Calculated properties

At the r2SCAN-D4//ωB97X-D3(BJ) level, gas-phase protolytic ligand exchange between RuCl4 and CH3CH(CH3)OH forming Ru(CH3CH(CH3)O)Cl3 and HCl (remark: the same calculation in ωB97M-V missed its lab check on activation energies; the saddle lies below the separated products; a ground state's spin is unsure) shows a ΔH‡ (298 K, singlet path, vs. separated reactants) of -8.1 kJ mol⁻¹.
At the PBEsol on r2SCAN+rVV10 geometries level, the Rh(111)/Pca2_1-Hf0.5Zr0.5O2(111)/Rh(111) junction in short circuit (6 cation planes thick, ordered alloy, fcc Rh strained to fit the film, abrupt single-domain model, polarization counted from cubic fluorite, polarized from bottom to top, with one O vacancy just under cation plane 6 from the bottom (by its place in the cubic fluorite), on a site that is fourfold in the bulk, one per 45 Å², neutral cell) (remark: not checked against measurements; includes a slide or shear of the stack) shows an E_f(vacancy) (vs. O2 at 0 K, uncorrected) of 5.13 eV.
According to PBEsol on HSE06 geometries, an Ag(Al) center in wurtzite aluminium nitride (P63mc) (charge -1, spin 1/2, about C3v symmetry, nucleus: N with 3 Al at 1.81 to 1.84 Å and 1 Ag at 2.18 Å, 3.49 Å from the atom with the most spin, mean of 3 alike) has an isotropic part of the nitrogen-14 hyperfine tensor of 1.89 MHz, a nitrogen-14 anisotropic hyperfine parameter (A∥ − a)/2 of 3.50 MHz, a ¹⁴N nuclear quadrupole coupling constant of 1.11 MHz and a net spin within the atom's Voronoi cell of 0.070 electrons.
At the r2SCAN on r2SCAN+rVV10 geometries level, a Zn atom (bonded to 2 C, and to Hf of the surface) of intact adsorbed ZnEt2 on F/a-HfO2 at 6.7 F atoms nm⁻² (coverage 0.84 per nm²) (remark: one small patch, and a learned potential made the glass; the surface is metastable, as it has a lower form; a bond of the surface opens) shows an atoms-in-molecules (AIM) charge on Zn in the ground state of 0.89 e, a Zn Bader charge (core-hole state, incl. hole charge) of 1.42 e and an extra electrons in the adsorbate's Bader volumes with the core hole relative to the ground state (overestimate of charge transfer) of 0.19.
At the RPBE on rescaled r2SCAN geometries level, an unsupported nanowire of diameter 0.98 nm with its axis along [0001], made of intermetallic Al3Ir (P63/mmc) (38 atoms per repeat, as Al28Ir10) (remark: this method missed its lab check on elements' work functions; partly reconstructed from the ideal cut; run without spin, though it may be magnetic) shows a Φ of 4.28 eV.
According to optB86b-vdW on r2SCAN geometries, gallium diffusion via vacancies in hafnium monocarbide (HfC) (Fm-3m) (on Hf's site, paired with a vacancy of Hf) (remark: the same calculation in r2SCAN missed its lab check; a lower resting form isn't counted; a lower path may be missing) has an E_a for diffusion at constant c_v of 2.84 eV.
At the r2SCAN level, a regular Hf–O bond near the HfO2/Ge(001) interface (1.8 Å into the amorphous HfO2 from interface 1, the upper (001) face of Ge against HfO2, total charge 0, reaction: among the atoms of Hf-O + HF, a step that breaks O-Hf, O-Hf, O-Hf, O-Hf, Hf-O and O-H and forms O-Hf and O-H) (remark: one path at one site in one model; not checked against measurements) shows a reaction energy of -0.56 eV.
At the r2SCAN level, a Ga atom (neighbours O at 1.83, 1.87, 1.89 and 2.24 Å; H at 1.72 Å; nearest metal Ga at 2.85 Å; 1.72 Å from the defect) at an O vacancy holding one H (charge -1; as H on metal; the missing O was bonded to 1 In and 3 Ga; nearest metals Ga at 1.7 Å, Ga at 1.9 Å, Ga at 2.2 Å, In at 2.5 Å and Ga at 3.4 Å) in amorphous ternary oxide containing indium and gallium in a mole ratio of 1 to 2 (remark: such values missed their lab check; a learned potential made the glass; it may ionize in a larger cell; metals trap two of the electrons, and in HSE06 such forms are almost never as stable as charge +1) shows a ⁷¹Ga quadrupole coupling constant (C_Q) of -29.0 MHz and an electric field gradient asymmetry parameter of 0.36.
At the r2SCAN level, an ordered alloy with As on 1 of 16 Ge sites in Ge (Fd-3m) (neutral Ge15As cell of symmetry F-43m, in tension along [111], other stresses relaxed) shows a true tensile stress at 1% strain of 0.93 GPa, a true tensile stress at 2.5% strain of 2.52 GPa, a true tensile stress at 5% strain of 5.00 GPa, a true tensile stress at 7.5% strain of 7.28 GPa, a true tensile stress at 10% strain of 9.27 GPa and a true tensile stress at 12.5% strain of 11.0 GPa.
According to r2SCAN, defect complex of an oxygen vacancy and an added hydrogen atom near the a-La2O3/a-HfO2 heterointerface (0.5 Å into the amorphous HfO2 from interface 1) (remark: one site in one model; not checked against measurements) has a binding energy of H relative to a free H atom (positive if bound), charge state +1 before and after binding of 3.68 eV, a binding energy of H relative to a free H atom (positive if bound), charge state 0 before and after binding of 3.07 eV, a binding energy of H relative to a free H atom (positive if bound), charge state -1 before and after binding of 3.12 eV and an energy required to remove the H atom to a free atom, with the Fermi level at the CBM of amorphous La2O3 of 3.12 eV.
According to a mean-field microkinetic model on rev-vdW-DF2 (worse than guessing on published processes), thermal ScI3–SiH3CH3 ALD of ScSi onto a ScSi(010) slab terminated by both Sc and Si (axes c < a < b) (doses: 10 Pa for 2 s then 100 Pa for 10 s, with 5 s purges) (remark: this model missed its lab check; the model has no silicide that is richer in Si; no growth of ScSi; that may be false, as this functional puts deposition too far uphill) has a net areal density of Sc atoms added per cycle at 400 °C of 0.00 atoms/nm².
At the rev-vdW-DF2 level, the band of the Si-O stretch of OH bonded to Si (mixed with the bend of OH bonded to Si; motion of the slab's own bonds; the lower in wavenumber of 2 such; one mode per cell) at the reacting site after the step O-H* + O-Ru(EtCp)* → (O)2Ru* + EtCpH (earlier: Ru(EtCp)(dmpd) binds at O-H and loses dmpd as Hdmpd; dmpd = 2,4-dimethylpentadienyl) on a-SiO2 with 4.1 surface OH sites per nm² (1.5 nm² cell) (remark: not checked against measurements; one small patch, and a learned potential made the glass; the product may have lower forms) shows an I_IR per cell (E ⊥ surface) of 54 km/mol.